Relaxed structures from a DFT study of Se on P's site at the P core of the 90° Shockley partial in InP (F-43m)

They can include metastable forms and reference structures, such as a clean host or a free molecule. Learned potentials proposed many of the starting structures, and made any amorphous part.

The defect in the dipole's cell (In288P287Se, charge +1, net moment 2 μB), relaxed in r2SCAN:
576
Lattice="20.4103 -20.5032 0.021 22.9027 20.5032 -0.0398 0 0 16.707" pbc="T T T"
P 11.409 -10.697 0.011
P 21.135 -7.27 0.003
P 28.301 -7.256 0.011
In 8.958 -6.381 0.007
In 23.545 -6.401 0.003
In 30.7 -6.42 0.028
P 30.768 -3.873 0.036
P 8.868 -3.814 0.01
P 23.677 -3.845 0.006
In 18.927 -3.009 -0.003
In 26.084 -2.958 -0.002
P 26.47 -0.422 -0.005
P 36.877 2.938 -0.015
P 22.059 2.984 -0.006
P 29.316 2.955 0.006
In 17.368 3.891 -0.007
In 24.486 3.859 -0.004
P 31.866 6.316 0.018
P 17.429 6.43 -0.001
P 24.594 6.417 -0.005
In 34.287 7.215 -0.024
In 19.828 7.277 -0.008
In 27.016 7.266 0.001
P 12.647 9.812 -0.019
P 19.84 9.826 -0.009
P 27.052 9.829 -0.012
In 15.045 10.637 0.021
In 22.237 10.691 -0.018
In 29.474 10.673 -0.007
P 29.448 13.242 -0.026
In 17.401 14.029 -0.02
P 3.561 -0.444 0.065
In 8.255 0.432 0.051
In 14.637 0.628 0.146
In 31.802 3.719 0.082
P 15.015 13.178 0.065
In 33.164 -3.104 0.252
P 33.896 -0.638 0.864
In 11.931 0.629 1.629
P 35.976 -0.637 1.719
P 12.742 -3.756 1.938
In 12.667 -6.344 2.029
P 29.95 -0.473 2.036
In 40.91 0.45 2.036
P 11.412 3.085 2.027
In 6.749 3.906 2.038
In 9.054 7.302 2.031
P 20.862 16.637 2.04
In 23.245 17.507 2.038
P 22.899 20.056 2.048
P 17.636 -17.51 2.074
In 20.042 -16.649 2.088
P 19.916 -14.096 2.088
P 27.081 -14.055 2.07
In 15.021 -13.286 2.089
In 22.319 -13.24 2.092
P 15.033 -10.704 2.087
P 22.287 -10.685 2.089
P 29.447 -10.667 2.08
In 31.857 -9.886 2.089
In 10.208 -9.791 2.103
In 17.46 -9.843 2.091
In 24.684 -9.815 2.092
P 31.847 -7.357 2.094
P 17.515 -7.272 2.097
P 24.72 -7.263 2.091
P 10.226 -7.198 2.095
In 19.943 -6.421 2.093
In 27.12 -6.406 2.093
P 20.087 -3.859 2.101
P 27.216 -3.854 2.088
P 5.235 -3.819 2.096
In 36.517 -3.141 2.071
In 15.254 -2.98 2.056
In 22.513 -2.978 2.092
In 29.614 -3.016 2.108
In 7.653 -2.926 2.133
P 15.828 -0.462 2.114
P 22.869 -0.432 2.095
In 4.81 0.433 2.124
In 18.238 0.429 2.081
In 25.296 0.459 2.065
P 4.396 2.975 2.068
P 18.487 2.975 2.08
P 25.672 3 2.092
In 35.524 3.709 2.058
In 28.133 3.835 2.097
In 20.894 3.852 2.084
In 13.781 3.974 2.079
P 35.497 6.307 2.056
P 20.998 6.406 2.082
P 28.223 6.402 2.092
P 13.835 6.494 2.083
In 30.667 7.217 2.108
In 16.249 7.269 2.089
In 23.403 7.279 2.082
P 16.251 9.806 2.1
P 23.436 9.838 2.073
P 30.7 9.805 2.081
In 18.643 10.662 2.082
In 25.847 10.698 2.073
P 18.599 13.209 2.074
P 25.817 13.26 2.059
In 20.984 14.083 2.062
In 28.233 14.12 2.064
In 34.231 -6.543 2.2
P 7.28 -0.379 2.248
P 33.01 2.863 2.213
P 34.174 -4.012 2.366
In 32.282 0.398 2.584
P 12.357 -0.466 3.909
In 37.121 0.428 3.923
P 39.604 -0.438 4.029
P 13.861 -7.205 4.15
In 11.621 -2.943 4.094
In 28.806 0.423 4.096
P 14.923 2.988 4.133
P 36.856 2.967 4.115
In 39.294 3.832 4.112
In 10.236 3.976 4.139
P 10.25 6.504 4.123
In 34.299 7.222 4.149
P 22.188 13.233 4.15
P 29.507 13.306 4.148
In 24.588 14.093 4.148
P 24.459 16.648 4.131
In 19.656 17.525 4.108
P 21.24 -17.522 4.175
In 23.633 -16.659 4.183
P 16.278 -14.111 4.169
P 23.509 -14.107 4.18
In 18.696 -13.254 4.174
In 25.897 -13.242 4.177
P 11.416 -10.691 4.185
P 18.678 -10.693 4.175
P 25.854 -10.694 4.178
In 28.247 -9.859 4.173
In 13.831 -9.794 4.167
In 21.091 -9.836 4.177
P 21.14 -7.277 4.178
P 28.246 -7.324 4.181
In 30.66 -6.586 4.187
In 16.309 -6.389 4.179
In 23.546 -6.404 4.178
In 9.027 -6.266 4.186
P 30.628 -4.069 4.173
P 37.725 -3.909 4.164
P 16.421 -3.816 4.187
P 23.679 -3.849 4.179
P 9.06 -3.652 4.195
In 3.956 -2.993 4.178
In 18.893 -2.99 4.183
In 26.085 -2.98 4.175
P 3.596 -0.444 4.186
P 19.292 -0.446 4.22
P 26.409 -0.432 4.172
In 1.182 0.435 4.155
In 14.724 0.433 4.216
In 21.73 0.44 4.198
P 29.334 2.95 4.2
P 22.055 2.987 4.178
P 7.868 3.102 4.15
In 17.321 3.84 4.167
In 24.479 3.867 4.175
P 31.869 6.342 4.222
P 17.412 6.388 4.172
P 24.599 6.427 4.172
In 12.647 7.312 4.172
In 19.811 7.252 4.171
In 27.022 7.288 4.171
P 12.642 9.841 4.175
P 19.834 9.804 4.166
P 27.072 9.856 4.162
In 15.058 10.611 4.196
In 22.231 10.677 4.163
In 29.497 10.722 4.159
P 15.043 13.142 4.233
In 17.407 14.043 4.164
In 31.836 3.759 4.297
In 32.922 -3.132 4.434
In 8.352 0.59 4.393
P 32.235 -0.645 5.071
In 10.849 0.62 5.637
P 30.189 -0.622 5.989
P 36.184 -0.505 6.051
In 40.843 0.43 6.128
P 17.609 -17.522 6.245
In 29.587 -3.113 6.247
In 36.525 -3.053 6.23
P 11.423 3.056 6.18
In 35.641 3.837 6.246
In 13.796 3.901 6.208
P 13.83 6.44 6.243
P 35.557 6.399 6.235
In 9.057 7.3 6.228
P 18.608 13.197 6.242
P 25.808 13.244 6.238
In 20.984 14.094 6.232
In 28.222 14.096 6.234
P 20.855 16.652 6.201
In 23.24 17.522 6.214
P 22.88 20.073 6.185
In 20.024 -16.665 6.26
P 19.905 -14.107 6.265
P 27.082 -14.059 6.28
In 22.31 -13.251 6.268
In 15.073 -13.236 6.259
P 15.055 -10.667 6.251
P 22.28 -10.693 6.268
P 29.449 -10.665 6.267
In 31.854 -9.863 6.292
In 10.213 -9.786 6.272
In 17.48 -9.825 6.261
In 24.676 -9.823 6.264
P 17.53 -7.262 6.255
P 24.711 -7.271 6.269
P 31.847 -7.329 6.3
P 10.23 -7.194 6.273
In 34.247 -6.543 6.329
In 19.957 -6.413 6.265
In 27.113 -6.437 6.272
In 12.669 -6.336 6.261
P 5.213 -3.85 6.26
P 20.102 -3.855 6.261
P 27.191 -3.886 6.274
P 12.738 -3.743 6.271
In 15.24 -2.959 6.303
In 22.53 -2.979 6.272
In 7.62 -2.943 6.266
P 22.91 -0.436 6.274
In 4.664 0.431 6.318
In 18.132 0.43 6.319
In 25.326 0.464 6.279
P 4.387 2.983 6.263
P 18.468 2.972 6.264
P 25.667 3.007 6.267
In 20.883 3.846 6.267
In 6.749 3.9 6.265
In 28.114 3.857 6.256
P 20.992 6.402 6.264
P 28.219 6.418 6.263
In 16.237 7.244 6.26
In 23.4 7.272 6.261
In 30.651 7.266 6.28
P 16.254 9.781 6.275
P 23.432 9.83 6.254
P 30.694 9.84 6.255
In 18.644 10.65 6.253
In 25.845 10.683 6.252
P 34.213 -4.006 6.405
P 7.048 -0.44 6.352
P 15.661 -0.411 6.407
P 33.222 2.935 6.377
In 33.894 0.454 6.666
P 10.701 -0.426 8.047
In 37.384 0.393 8.112
In 13.844 -9.821 8.347
P 13.897 -7.246 8.327
P 37.719 -3.934 8.305
In 11.29 -2.94 8.271
P 39.776 -0.455 8.259
P 26.619 -0.427 8.285
In 29.103 0.438 8.251
P 36.885 2.925 8.309
P 7.937 2.992 8.333
P 29.38 2.982 8.316
P 14.945 3.134 8.341
In 39.296 3.842 8.308
In 10.278 3.927 8.271
P 10.251 6.462 8.309
In 34.306 7.239 8.329
In 12.648 7.277 8.333
P 12.643 9.811 8.35
P 27.053 9.826 8.345
In 22.235 10.695 8.34
P 29.447 13.245 8.332
P 22.186 13.251 8.328
In 17.407 14.025 8.324
In 24.59 14.104 8.325
P 24.464 16.661 8.307
In 19.659 17.493 8.295
P 21.221 -17.523 8.354
In 23.613 -16.654 8.365
P 16.283 -14.101 8.352
P 23.51 -14.097 8.359
In 18.701 -13.245 8.357
In 25.888 -13.192 8.352
P 11.417 -10.678 8.365
P 18.678 -10.682 8.355
P 25.873 -10.646 8.355
In 21.093 -9.827 8.358
In 28.273 -9.799 8.351
P 21.143 -7.265 8.358
P 28.305 -7.25 8.363
In 8.958 -6.38 8.364
In 16.338 -6.417 8.352
In 23.554 -6.396 8.361
In 30.708 -6.421 8.381
P 16.484 -3.855 8.351
P 30.784 -3.859 8.367
P 8.868 -3.813 8.367
P 23.701 -3.835 8.361
In 3.971 -2.984 8.356
In 18.936 -3.003 8.361
In 26.115 -2.959 8.368
P 19.357 -0.464 8.356
P 3.555 -0.444 8.424
In 1.121 0.427 8.354
In 8.252 0.432 8.409
In 21.777 0.437 8.367
P 22.062 2.986 8.355
In 31.858 3.802 8.4
In 17.364 3.895 8.352
In 24.486 3.863 8.361
P 17.425 6.433 8.357
P 24.594 6.419 8.353
P 31.875 6.375 8.359
In 19.824 7.282 8.35
In 27.019 7.262 8.36
P 19.837 9.83 8.351
In 15.055 10.601 8.36
In 29.473 10.677 8.352
P 15.035 13.134 8.382
In 14.631 0.63 8.506
In 33.203 -3.124 8.551
P 33.994 -0.659 9.023
P 36.012 -0.638 10.006
In 11.931 0.63 9.983
P 12.743 -3.754 10.293
P 17.624 -17.515 10.432
In 20.032 -16.653 10.445
P 19.913 -14.098 10.444
P 27.08 -14.052 10.426
In 15.028 -13.284 10.441
In 22.317 -13.239 10.447
P 15.04 -10.701 10.441
P 22.291 -10.682 10.444
P 29.442 -10.661 10.437
In 17.466 -9.839 10.446
In 24.689 -9.808 10.448
P 24.733 -7.254 10.447
In 27.132 -6.39 10.45
In 12.668 -6.342 10.384
In 36.538 -3.141 10.403
In 15.255 -2.978 10.411
P 30.021 -0.451 10.441
P 22.974 -0.43 10.439
In 18.238 0.434 10.438
In 25.446 0.436 10.42
In 40.851 0.438 10.391
P 4.396 2.976 10.425
P 18.487 2.981 10.437
P 25.703 2.99 10.433
P 11.411 3.085 10.383
In 35.543 3.705 10.393
In 28.165 3.803 10.45
In 6.747 3.91 10.394
In 20.894 3.858 10.441
In 13.779 3.975 10.435
P 35.508 6.306 10.403
P 20.997 6.412 10.438
P 28.239 6.378 10.437
P 13.835 6.495 10.441
In 9.052 7.307 10.387
In 16.248 7.273 10.448
In 23.403 7.282 10.44
P 23.435 9.84 10.43
P 30.702 9.806 10.438
In 18.637 10.671 10.439
In 25.847 10.697 10.43
P 18.588 13.22 10.433
P 25.816 13.259 10.416
In 20.974 14.091 10.417
In 28.231 14.12 10.422
P 20.845 16.645 10.396
In 23.23 17.512 10.394
P 22.86 20.059 10.4
In 31.845 -9.866 10.451
In 10.212 -9.791 10.461
P 17.525 -7.268 10.452
P 31.834 -7.332 10.467
P 10.228 -7.198 10.45
In 34.252 -6.618 10.509
In 19.955 -6.414 10.45
P 20.113 -3.851 10.456
P 5.233 -3.82 10.454
P 27.256 -3.836 10.454
In 22.547 -2.97 10.455
In 29.666 -3.001 10.464
In 7.651 -2.926 10.489
P 15.83 -0.46 10.468
In 4.805 0.434 10.483
P 33.02 2.926 10.521
In 30.673 7.22 10.472
P 16.247 9.81 10.461
P 34.231 -4.107 10.612
P 7.276 -0.379 10.605
In 32.377 0.451 10.619
P 12.357 -0.466 12.261
In 37.008 0.379 12.333
In 11.62 -2.943 12.447
P 39.548 -0.437 12.396
P 21.236 -17.521 12.53
In 23.63 -16.654 12.538
P 16.268 -14.128 12.525
P 23.513 -14.101 12.534
In 18.687 -13.262 12.53
In 25.9 -13.229 12.532
P 11.42 -10.703 12.539
P 18.678 -10.698 12.529
P 25.866 -10.678 12.534
In 13.832 -9.798 12.521
In 21.092 -9.835 12.532
In 28.258 -9.826 12.531
P 21.152 -7.275 12.532
P 28.268 -7.285 12.541
P 13.863 -7.208 12.503
In 16.312 -6.389 12.532
In 23.56 -6.394 12.537
In 9.026 -6.268 12.541
P 37.698 -3.889 12.533
P 16.428 -3.816 12.537
P 23.719 -3.839 12.537
P 9.059 -3.654 12.549
In 3.947 -2.991 12.531
In 18.9 -2.987 12.53
P 3.579 -0.443 12.538
P 26.553 -0.426 12.543
In 1.158 0.432 12.505
In 21.767 0.434 12.522
P 36.823 2.937 12.474
P 14.925 2.989 12.486
P 22.069 2.984 12.522
P 7.869 3.105 12.504
In 17.32 3.848 12.522
In 39.264 3.809 12.471
In 24.5 3.854 12.522
In 10.236 3.98 12.493
P 17.41 6.396 12.533
P 24.607 6.417 12.519
P 10.251 6.508 12.477
In 34.306 7.207 12.504
In 12.646 7.321 12.525
In 19.808 7.259 12.526
In 27.032 7.272 12.518
P 12.64 9.85 12.528
P 19.83 9.811 12.522
P 27.076 9.844 12.511
In 22.226 10.682 12.518
In 29.5 10.714 12.518
P 22.18 13.239 12.505
P 29.508 13.3 12.503
In 17.39 14.061 12.522
In 24.581 14.095 12.501
P 24.449 16.651 12.485
In 19.635 17.535 12.468
In 30.666 -6.477 12.557
P 30.659 -3.941 12.588
In 26.135 -2.96 12.56
P 19.318 -0.446 12.56
In 14.722 0.434 12.567
P 29.347 2.948 12.565
In 31.825 3.736 12.645
P 31.879 6.326 12.576
In 15.056 10.623 12.56
P 15.028 13.154 12.599
In 33.05 -3.24 12.677
Se 33.459 -0.666 12.684
In 29.027 0.382 12.682
In 8.352 0.593 12.746
In 10.849 0.622 13.988
In 40.812 0.422 14.485
P 11.425 3.058 14.532
P 22.861 20.074 14.54
P 17.597 -17.526 14.602
In 20.013 -16.667 14.612
P 19.904 -14.108 14.619
P 27.084 -14.054 14.633
In 15.054 -13.258 14.613
In 22.309 -13.247 14.621
P 15.047 -10.684 14.604
P 22.287 -10.688 14.622
P 29.452 -10.656 14.619
In 10.213 -9.796 14.625
In 17.472 -9.835 14.613
In 24.684 -9.808 14.618
In 31.852 -9.84 14.638
P 17.527 -7.27 14.607
P 24.732 -7.255 14.626
P 31.846 -7.305 14.649
P 10.23 -7.202 14.625
In 19.954 -6.418 14.614
In 27.134 -6.388 14.633
In 12.668 -6.34 14.613
P 5.212 -3.851 14.609
P 20.101 -3.859 14.608
P 27.268 -3.842 14.649
P 12.738 -3.746 14.622
In 22.53 -2.982 14.614
In 36.523 -3.015 14.621
In 7.618 -2.942 14.617
P 36.207 -0.474 14.574
P 22.913 -0.44 14.609
In 25.338 0.447 14.602
P 4.389 2.984 14.613
P 18.473 2.971 14.611
P 25.677 2.997 14.617
In 20.889 3.842 14.609
In 35.603 3.783 14.611
In 6.75 3.904 14.617
In 13.798 3.903 14.56
In 28.126 3.855 14.63
P 13.832 6.442 14.592
P 20.995 6.4 14.61
P 28.221 6.416 14.617
P 35.54 6.358 14.596
In 30.661 7.24 14.642
In 9.059 7.308 14.58
In 16.235 7.259 14.62
In 23.405 7.267 14.607
P 16.247 9.798 14.643
P 23.433 9.826 14.602
P 30.698 9.82 14.611
In 18.639 10.658 14.609
In 25.846 10.679 14.598
P 18.595 13.206 14.598
P 25.807 13.24 14.586
In 20.974 14.1 14.587
In 28.221 14.095 14.585
P 20.839 16.657 14.56
In 23.226 17.524 14.568
In 34.243 -6.507 14.705
In 15.239 -2.961 14.65
In 29.642 -2.879 14.677
P 30.346 -0.455 14.683
P 7.047 -0.44 14.702
In 4.662 0.431 14.664
In 18.138 0.428 14.653
P 33.167 2.879 14.742
P 34.204 -3.968 14.796
P 15.666 -0.413 14.753
In 33.783 0.402 15.1
P 10.704 -0.425 16.397
In 11.29 -2.941 16.622
In 28.93 0.398 16.571
In 37.416 0.415 16.571
In 10.28 3.928 16.623
P 21.223 -17.523 16.702
In 23.613 -16.655 16.714
P 16.279 -14.098 16.707
P 23.511 -14.098 16.71
In 18.698 -13.246 16.709
In 25.888 -13.192 16.704
P 18.675 -10.684 16.708
P 25.872 -10.647 16.708
In 13.835 -9.833 16.698
In 21.089 -9.83 16.709
In 28.271 -9.802 16.705
P 13.891 -7.256 16.678
In 16.331 -6.423 16.702
P 16.476 -3.861 16.7
P 37.709 -3.933 16.685
In 3.972 -2.984 16.704
P 19.341 -0.469 16.697
P 39.796 -0.454 16.651
In 1.129 0.427 16.696
In 21.755 0.437 16.691
P 7.938 2.992 16.683
P 14.948 3.133 16.691
In 39.29 3.848 16.666
P 10.254 6.464 16.658
In 12.651 7.279 16.68
P 22.188 13.248 16.675
In 24.591 14.102 16.673
P 24.467 16.658 16.653
In 19.652 17.492 16.665
